{"formula": "θ-Al2O3", "sg": "C2/m", "case": "Hf on Al's site next to a vacancy of O, charge 0, spin 1/2, on the Al site with 6 O at a mean 1.93 Å and the O site with 3 Al at a mean 1.79 Å, about Cs symmetry, nucleus: Al with 6 O at 1.86 to 2.02 Å, 3.21 Å from the atom with the most spin, mean of 2 alike", "xc": "DD-PBE0 on HSE06 geometries", "remark": "the isotropic part lacks core polarization", "a_iso(²⁷Al) [MHz]": 10.4, "b(²⁷Al) = (A∥ − A_iso)/2 [MHz]": 0.66}
{"formula": "wurtzite AlN", "sg": "P63mc", "case": "Cr on Al's site, charge -2, spin 5/2, about C3v symmetry, nucleus: Al with 4 N at 1.87 to 1.90 Å, 5.3 Å from the atom with the most spin, mean of 6 alike", "xc": "HSE06", "remark": "the isotropic part lacks core polarization", "a_iso(²⁷Al) [MHz]": 1.30, "b(²⁷Al) = (A∥ − A_iso)/2 [MHz]": 0.17}